Computed values

Formula; System; Functional; Remark; Oxygen-17 quadrupolar coupling C_Q [MHz]
amorphous 5:1:6 indium-gallium-zinc oxide; O atom (bonded to 4 Zn at 1.91 to 2.01 Å), quenched structure 6, no defects; r2SCAN with semicore states; "such values missed their lab check; a learned potential made the glass"; 1.30